First-principles data

Calculations on a (11$\bar{2}$0) slab of delafossite PdCoO$_2$ (space group #166) (8.6 Å slab) with GGA-PBE yield a surface formation energy of 1.41 J m-2.
Calculations on the neutral Te vacancy (site 1 of 6) in a sheet of BiSb$_3$Te$_6$ (periodic cell with 20 atoms) with GGA-PBEsol yield a thickness excluding van der Waals radii of 7.347 Å, an average outward displacement of the defect's nearest neighbors of -0.087 Å and a maximum change in position of a host atom of 0.245 Å.
With WC, we obtain for the neutral As vacancy (site 1 of 3) in In$_3$Ga$_3$PAs$_5$ (space group #25) (24-atom supercell, referenced to the pure elements) (remark: doubtful: it includes the strain energy of another functional's geometry) a formation energy E$_f$ of 2.38 eV.
With GGA-PBEsol, we obtain for a nanosheet of HfNbSe$_4$ an electronic DOS in a window of about ±0.4 eV centered on the Fermi energy of 0.434 states/eV per atom.
Calculations on a (001) slab of BaSi (space group #63) (10.2 Å slab) with GGA-PBEsol yield an average nearest-neighbour interatomic distance of 2.871 Å, a geometric slab thickness excluding atomic radii of 8.857 Å and a shortest interatomic distance of 2.376 Å.
Calculations on the (001) surface of GdSb (space group Fm-3m) (12.2 Å film) with LDA yield a total magnetic moment per atom of 3.50 Bohr magnetons per atom.
With PBE+D3(BJ), we obtain for a nanosheet of HfSn$_2$SSe$_5$ (space group #8) (1L) a CBM depth below vacuum of 5.46 eV.
With HSE06, we obtain for a (010) slab of SnGeSeTe (space group #8) (10.4 Å slab) a computed minimum vertical band gap of 0.924 eV.
With PBE+D3(BJ), we obtain for Ga2TeSe (space group R3m) a cell parameter a of 3.938 Å, a lattice constant c of 24.31 Å, a density of 5.281 g/cm^3, an average nearest-neighbour interatomic distance of 2.512 Å and an avg. interlayer spacing of 8.102 Å.
Calculations on a (110) slab of CuInTe$_2$ (space group #122) (4.4 Å slab) with HSE06 yield a CBM depth below vacuum of 3.61 eV.
With r²SCAN, we obtain for a film, in (001) orientation, of MoCo$_2$B$_4$ (~12 Å thick, outermost Co replaced by Ru) a work function φ of 5.07 eV.
Calculations on a (010) slab of CoNiB (space group #46) (9.8 Å slab) with MACE-MPA-0 (machine-learned potential) yield a surface formation energy of 3.11 J m-2.
Calculations on a nanosheet of ordered InSe$_{0.75}$S$_{0.25}$ (space group #8) (2L) with r2SCAN+D4 (remark: doubtful) yield a CBM depth below vacuum of 4.45 eV.
Calculations on BaSn$_3$ (space group #194) with r²SCAN (remark: doubtful: it includes the strain energy of another functional's geometry) yield a ΔE$_f$ of -0.48 eV per atom. As measured, it has a formation enthalpy of -189 kJ/mol (relative to gray tin).
With GGA-PBEsol, we obtain for eta-TiNi3 (space group P63/mmc) a computed energy band gap of 0.00 eV.
Calculations on Pt$_4$Ag$_4$Mg$_3$Pb (space group #25) with LDA yield a ΔE$_f$ of -0.24 eV per atom.